With LDA, we obtain for matlockite PbFCl a conduction-band effective mass of 0.42 mₑ. Calculations on tetragonal tin disulfide (I-42d) with AM05 yield a conduction-band effective mass of 0.33 mₑ.